With HSE, we obtain for Mo on Hf's site in monoclinic HfO2 in P21/c (charge -1, spin 3/2, about C1 symmetry, nucleus: O with 2 Hf at 2.00 to 2.11 Å and 1 Mo at 2.02 Å, 2.02 Å from the atom with the most spin) an isotropic ¹⁷O hyperfine constant A_iso of 1.26 MHz, an electron–nuclear dipolar coupling constant T for ¹⁷O (A∥ = A_iso + 2T) of 1.87 MHz, a ¹⁷O quadrupole coupling constant of -1.50 MHz, an asymmetry parameter η of 0.58, a N↑ − N↓ in the atom's Voronoi cell of 0.091 electrons and a site-projected net spin of s character (PAW sphere) of -0.001 electrons.
With HSE, we obtain for the point defect Cᵢ in alpha-quartz O₂Si in P3₂21 (charge -1, spin 1/2, about C1 symmetry, nucleus: O with 2 Si at 1.62 to 1.63 Å, 2.76 Å from the atom with the most spin) an isotropic ¹⁷O hyperfine constant A_iso of -4.43 MHz, an electron–nuclear dipolar coupling constant T for ¹⁷O (A∥ = A_iso + 2T) of -2.19 MHz, a ¹⁷O quadrupole coupling constant of -5.07 MHz, an asymmetry parameter η of 0.29, a N↑ − N↓ in the atom's Voronoi cell of 0.013 electrons and a site-projected net spin of s character (PAW sphere) of 0.001 electrons.
Calculations on the O_C–Fᵢ pair in 4H-CSi (4H polytype, charge 0, spin 1/2, on the quasi-cubic site of C, about Cs symmetry, nucleus: O with 2 Si at 1.63 Å, part of the defect, 2.94 Å from the atom with the most spin) with r2SCAN on HSE06 geometries (remark: in a test radical the isotropic part was over 25% off the all-electron value) yield an isotropic ¹⁷O hyperfine constant A_iso of -28.0 MHz and an electron–nuclear dipolar coupling constant T for ¹⁷O (A∥ = A_iso + 2T) of -0.46 MHz.
Calculations on the N_O–V_O pair in OZn (charge +2, spin 1/2, about Cs symmetry, nucleus: O with 4 Zn at 1.96 to 2.00 Å, 3.17 Å from the atom with the most spin, mean of 2 alike) with HSE yield an isotropic ¹⁷O hyperfine constant A_iso of -12.0 MHz, an electron–nuclear dipolar coupling constant T for ¹⁷O (A∥ = A_iso + 2T) of -8.38 MHz, a ¹⁷O quadrupole coupling constant of -0.87 MHz, an asymmetry parameter η of 0.14, a N↑ − N↓ in the atom's Voronoi cell of 0.048 electrons and a site-projected net spin of s character (PAW sphere) of 0.002 electrons.